The band of the O-H stretch of OH bonded to three Ti (3 modes per cell) at the reacting site before the step O-H* + MoO2Cl2 → O-MoO2Cl* + HCl on O-terminated TiN(111) (a full O layer at the next N sites) with H on 1/3 of the O atoms (slab model with a cell area of 0.9 nm²) was studied in rev-vdW-DF2 (remark: such values missed their lab check in r2SCAN+rVV10; an idealized termination), where its ω_harm (intensity-weighted mean) equals 3647 cm^-1.

An O atom (bonded to 1 Ga and 2 Zn at 1.88 to 1.96 Å) in amorphous Ga-Zn mixed oxide with a molar Ga-to-Zn ratio of 1:1 (non-defective cell, melt-quench realization 4) was studied in LAK on r²SCAN geometries (remark: such values missed their lab check; a learned potential made the glass), where its C_Q(¹⁷O) equals 4.19 MHz.

Within r²SCAN molecular dynamics, the recoil ejection of F from the surface of surface-fluorinated monoclinic HfO2(-111) (F areal density 18.3 nm⁻²) (outermost F held by 1 F-Hf bond to the surface, knocked at 25° to the outward normal with a random open azimuth, 8.179 eV recoil, single trajectory, 1.31 nm² slab cell, 0 K) is found to have an upward displacement of the F atom at 7.25 fs of 0.56 angstrom, an upward displacement of the F atom at 14.62 fs of 1.04 angstrom, an upward displacement of the F atom at 23.4 fs of 1.51 angstrom, an upward displacement of the F atom at 35.52 fs of 2.06 angstrom and an upward displacement of the F atom at 47.24 fs of 2.53 angstrom.

the reaction Ni(tmeda)Cl2* → Ni(tmeda)Cl* + Cl* on Al/Ni-terminated NiAl(110) precovered with 21.9 Ni per nm² (1.64 nm² cell, tmeda: tetramethylethylenediamine) was studied in r²SCAN+rVV10//rev-vdW-DF2 (remark: the same calculation in rev-vdW-DF2 missed its lab check on clean surfaces' barriers; may include the slab's own magnetism; the program warned about an electronic state; an adsorbed state may be short-lived; may be bound too weakly, as this method favours another spin; further bonds break past the saddle), where its energy barrier for the surface reaction from the adsorbed initial state equals 0.05 eV.

The recoil ejection of F from the surface of fluorinated (0001) surface of α-Al2O3 with 15.3 bridging F per nm² (θ = 25° from the outward normal, φ random over open azimuths, highest atom F with 2 F-Al surface bonds, 1.37 nm² cell, T = 0 K) was studied in r²SCAN+rVV10 on r²SCAN geometries (remark: not checked against measurements), where its single-point removal energy of neutral F with no geometry optimization equals 7.93 eV.

Within binary-encounter-Bethe (BEB) theory on G0W0 levels//ωB97X-D3(BJ), gaseous SiF3(StBu) (name: (tert-butanethiolato)trifluorosilane) (remark: not checked against measurements) is found to have an energy of the electron-impact ionisation cross-section maximum of 82 eV.

Vacancy-assisted Pd migration in OsAl (Pm-3m, #221) (substituting for Al, as a complex with a vacant Al site) was studied in r2SCAN (remark: this method missed its lab check; a lower, disordered structure isn't counted; an upper bound), where its Q at fixed vacancy concentration equals 3.70 eV.

Within RPBE//rev-vdW-DF2, the reaction SiH2I2* → SiHI2* + H* on Co/Si-terminated CoSi(100) precovered with 1.3 iPr-amd per nm² (1.56 nm² cell, iPr-amd: N,N'-diisopropylacetamidinate) (remark: not checked against measurements; a bond is so stretched that an adsorbate may be little more than its pieces) is found to have a reaction energy for separately adsorbed reactants and products of -0.37 eV.

the aqueous SiF3-OSiH3 + F⁻ reaction (Si–O cleavage, SiO2 cluster model) (associative pathway, 3 additional explicit waters, etchant concentration 1 mol/L) was studied in LC-ωPBE-D3(BJ)/SMD//B3LYP-D4 (remark: this method missed its lab check; the change with temperature is unreliable), where its lg(k/s⁻¹) per bond from Eyring theory at 80 °C and c(etchant) = 1 mol/L equals 6.8.

The reaction TiCl4 → TiCl3* + Cl* (dissociative adsorption) on bare TiO2(101) in the anatase structure (computational cell spanning 1.16 nm^2) was studied in r²SCAN+rVV10, where its equilibrium length of the product's newly created Ti-O bond equals 1.77 angstrom and its equilibrium length of the product's newly created Cl-Ti bond equals 2.23 angstrom.

Within r2SCAN, an O atom (bonded to 2 In and 2 Zn; 2.96 Å from the defect) at an O vacancy holding two H (charge +2; as one H on metal and a hydroxyl; the missing O was bonded to 1 In and 2 Zn; nearest metals Zn at 1.9 Å, Zn at 2.0 Å, In at 2.2 Å, Zn at 2.7 Å and Zn at 3.1 Å) in amorphous In-Ga-Zn-O (In:Ga:Zn = 5:1:6) (remark: such values missed their lab check; a learned potential made the glass) is found to have a C_Q(¹⁷O) of 2.65 MHz and a quadrupole asymmetry parameter η of 0.54.

Within r²SCAN + one-dimensional multiphonon theory with HSE06 coupling, Mn_Hf in hafnon (hafnium silicate) (spin-polarized, total moment 4 μB at charge state -1 and 5 μB at charge state -2) (remark: other routes probably dominate; depends on where the coupling is taken; such values missed their lab check badly, and real capture can be far faster) is found to have a hole capture cross-section σ_p at 300 K via direct multiphonon emission, defect charge q = -2 before capture of 2.3e-21 cm².

Within PBEsol ΔSCF on r²SCAN+rVV10 geometries, a C atom (in C4H10N; bonded to 3 H and C; C-C 1.52 Å) of reacted Hf(NEt2)4 (split into C12H30HfN3 (on O) and C4H10N (on Mo)) on Mo(110), with half a layer of O in threefold hollows (2×1) (coverage 0.55 per nm²) (remark: not checked against measurements; other products may be lower) is found to have a core-level C 1s binding-energy shift (relative to C bonded to 3 H and C in gaseous Hf(NEt2)4, after adding the adsorbate-free surface's work function) of -0.24 eV.

Within RPBE//r²SCAN+rVV10, the reaction ZnEt2 → ZnEt* + Et* (dissociative adsorption) on Ni(111) clean surface (0.83 nm² simulation cell) (remark: not checked against measurements) is found to have an energy of reaction, from isolated reactants to product of -0.51 eV and a reaction energy ΔE, separated reactants → product, at the most favorable site found of -0.63 eV.

Within rev-vdW-DF2, Si3H8* → SiH3SiH2SiH2* + H* on Si-terminated C54-TiSi2(111) with preadsorbed N(CH3)2 at 3.7 nm⁻² (periodic surface cell of 1.36 square nanometres) (remark: this method missed its lab check on clean surfaces' barriers; an adsorbed state may be short-lived; it may split as it lands; the surface itself rearranges; the layer rearranges into a higher form than its reference, and a lower one may exist) is found to have an energy barrier for the surface reaction from the adsorbed initial state of 0.89 eV.

The etch step (*N)2(*NH)Sn(NH2) + HF(g) + H2O(g) → (*N)2(*NH)SnF + H2O(g) + NH3(g) (HF replacing NH2, with H2O as the proton's relay; Sn in place of the reacting Si atom) on β-Si3N4(0001) with 6.0 NH2 and 6.0 NH per nm² (1.50 nm² cell) was studied in rev-vdW-DF2//r²SCAN+rVV10 (remark: r2SCAN+rVV10 missed its lab check on barriers; a proton is already shared or passed in the adsorbed state), where its barrier height ΔE‡ above the adsorbed pre-reaction complex equals 0.40 eV.

F diffusion along the coincidence interface of Rh(111) with TiN(001) (matched at 16:11 surface cells, rotated by 4.3°, TiN strained by 2.4% and -0.8%) was studied in RPBE (remark: the same calculation in r2SCAN missed its lab check; an idealized interface), where its E_m of the F–vacancy complex on Rh sites, ∥ [-101] equals 1.66 eV, its E_m of the F–vacancy complex on Rh sites, ∥ [1-21] equals 1.66 eV, its E_m(F_i) along [-101] equals 0.83 eV and its E_m(F_i) along [1-21] equals 0.83 eV.

The W_Hf–H_i complex in HZO (Pc, #7) (overall spin moment 2 μB when the defect charge is +1, 1 μB when it is 0, metastable arrangement when it is 0) was studied in r2SCAN (remark: the host also self-traps holes; such values missed their lab check), where its free-to-bound emission linewidth at 0 K (hole capture in charge state 0) equals 0.51 eV.

The etch step *GaCl + HCl(g) → *GaCl-Cl + H (on 1 As), where Cl is shared with Ga (HCl splitting its H-Cl bond; once the site has reacted with 1 HCl) on bare GaAs(110) (1.35 nm² cell) was studied in r²SCAN+rVV10, where its equilibrium length of the product's new Ga-Cl bond equals 2.34 angstrom.

Within transition-state theory on RPBE//r²SCAN+rVV10, the reaction O-VO(OiPr)2* → O-VHO(OiPr)* + Me2C=O (β-hydride elimination; following O-H* + VO(OiPr)3 → O-VO(OiPr)2* + iPrOH; the grafted V is bonded to one O of the surface) on alpha-cristobalite SiO2 (101) surface, single silanol coverage 4.9 /nm² (1.63 nm² simulation cell) (remark: not checked against measurements) is found to have a log10 k (k in s⁻¹) at 100 °C of -15.2, a log10 k (k in s⁻¹) at 200 °C of -9.2, a log10 k (k in s⁻¹) at 300 °C of -5.3 and a log10 k (k in s⁻¹) at 400 °C of -2.6.

Within HSE06, the F_O–Sr_Zr complex in monoclinic zirconia (P2_1/c, #14) (charge 0, spin 1/2, on the O site with 3 Zr at a mean 2.09 Å, about C1 symmetry, nucleus: O with 2 Zr at 2.05 to 2.12 Å, 1 O at 2.09 Å and 1 Sr at 2.38 Å, with the most spin) (remark: this charge is never the stable one) is found to have an isotropic hyperfine parameter a for ¹⁷O of -55.3 MHz, an anisotropic part b of the ¹⁷O hyperfine interaction (A∥ = a_iso + 2b) of -90.2 MHz, an eQV_zz/h at the ¹⁷O nucleus of -9.14 MHz, a η of 0.26, a spin-up minus spin-down electron count in the atom's Voronoi cell of 0.558 electrons and a net s-electron spin within the atom's projector augmented-wave sphere of 0.011 electrons.

Within r²SCAN+rVV10, the reaction AsH3(g) + CH3* → AsH2* + CH4(g) (exchange with a surface group; the molecule's H atom bonds to the surface group's C atom, and the rest of the molecule stays on the surface) at a surface Ga atom on otherwise adsorbate-free GaP(001) in the 2×4 mixed-dimer structure (adjacent P-H group, surface supercell of 2.36 nm²) is found to have a ZPE(TS) − ZPE(adsorbed state) of -0.08 eV, a ΔE_ZPE of the TS with respect to the separated reactants of -0.03 eV, a ΔZPE_ads before reaction of 0.05 eV and a zero-point vibrational energy (ZPVE) correction to the reaction energy between separated reactants and separated products of 0.06 eV.

Within HSE06, Co_Si in zinc-blende SiGe (F-43m, #216) (an ordered alloy, charge 0, spin 1/2, about C3v symmetry, nucleus: Ge with 4 Si at 2.39 to 2.40 Å, 6.05 Å from the atom with the most spin, mean of 3 alike) (remark: may be spin-contaminated; the isotropic part lacks core polarization) is found to have a smallest-magnitude principal value of the ⁷³Ge hyperfine tensor of -4.43 MHz, a ⁷³Ge A-tensor principal component (second largest in magnitude) of -4.71 MHz and a ⁷³Ge principal hyperfine coupling constant (largest in magnitude) of -6.52 MHz.

Within r2SCAN, Ar trapped at a vacancy of C in TaC (Fm-3m) (Ar next to 6 Ta and 12 C) is found to have a Bader charge on Ar of -0.28 e and a QTAIM atomic basin volume of Ar of 14.0 Å3.

Within LAK on r²SCAN geometries, an O atom (bonded to 1 In and 2 Ga at 1.77 to 2.08 Å) in amorphous In-Ga mixed oxide with a molar In-to-Ga ratio of 1:2 (non-defective cell, melt-quench realization 5) (remark: such values missed their lab check; a learned potential made the glass) is found to have a C_Q(¹⁷O) of 4.00 MHz.

Within rev-vdW-DF2//r²SCAN+rVV10, the reaction In* + 3 F* + CH3COOH(g) → In vacancy + InF2(CH3COO)(g) + HF(g) at a top In atom (originally bonded to 3 O and 3 F) on fluorinated bixbyite In2O3(111), with 3.4 F per nm² (1.78 nm² cell) (remark: r2SCAN+rVV10 missed its lab check on which materials etch) is found to have an overall reaction energy, normalised to the number of atoms removed of 4.92 eV.

Within r²SCAN+rVV10 with HSE06 band edges, B on Ge's site in Ge4SeS3 (P-1) (an ordered alloy, on the 2i site with 2 S + 1 Se neighbours at a mean 2.47 Å, with the pure elements as reservoirs) (remark: a lower state may be missing; not checked against measurements) is found to have a defect formation energy with E_F halfway between the VBM and CBM of 1.08 eV and a lowest-formation-energy charge state at midgap of 1 e.

Within binary-encounter-Bethe (BEB) theory on G0W0 levels//ωB97X-D3(BJ), gaseous Ph (name: phenyl radical) (remark: not checked against measurements) is found to have a total ionization cross section at an incident electron energy of 10 eV of 0.178 Å², a total ionization cross section at an incident electron energy of 12 eV of 0.942 Å², a total ionization cross section at an incident electron energy of 15 eV of 2.37 Å², a total ionization cross section at an incident electron energy of 20 eV of 5.26 Å², a total ionization cross section at an incident electron energy of 30 eV of 9.59 Å² and a total ionization cross section at an incident electron energy of 50 eV of 13.1 Å².

The band of the wag of SiH2 bonded to Cl and Ge (one mode per cell) at the reacting site after the step SiH2Cl2(g) → SiH2Cl* + Cl* (at two bonded surface atoms (bare Si and bare Ge)) on otherwise H-saturated Si(110) surface (slab model with a cell area of 1.3 nm²) was studied in rev-vdW-DF2 (remark: the product may have lower forms), where its harm. freq. equals 776 cm^-1.

a polar orthorhombic HfO2(111) thin film (space group Pca2_1) with chromium (111) top and bottom electrodes shorted together (t = 6 cation planes, Cr (bcc) strained to film, abrupt, single-domain, P relative to Fm-3m fluorite) was studied in r²SCAN+rVV10 (remark: not checked against measurements), where its lower principal value of the electrode's lattice-mismatch strain when fitted to the film (positive if stretched) equals 2.8 % and its maximum principal strain of the electrode matched to the film (tensile positive) equals 5.6 %.

Within rev-vdW-DF2, *SiHI3 → *SiI3 + *H on Mo5Si3(110) (Si-terminated) (remark: it probably has a faster way to split; DFT didn't follow the whole path) is found to have a transition-state Si–H bond length for the bond being broken of 1.53 angstrom, a ν‡ (magnitude of the imaginary frequency, fixed slab) of 38 cm^-1, a total net Bader charge of the adsorbed species in the TS geometry of -0.11 e and a ZPE correction to the forward barrier of -0.02 eV.

Within HSE06, Bi_Ga in beta-gallium oxide (C2/m, #12) (charge +1, spin 1/2, on the Ga site with 6 O at a mean 2.00 Å, about Cs symmetry, nucleus: O with 3 Ga at 1.89 to 2.12 Å and 1 Bi at 2.25 Å, 2.25 Å from the atom with the most spin, mean of 2 alike) is found to have an oxygen-17 hyperfine interaction tensor eigenvalue closest to zero of -31.7 MHz, an intermediate-magnitude principal value of the ¹⁷O hyperfine tensor of -31.8 MHz, a largest-magnitude principal value of the ¹⁷O hyperfine tensor of -79.0 MHz and a core-polarisation term of the isotropic ¹⁷O HFCC of 12.8 MHz.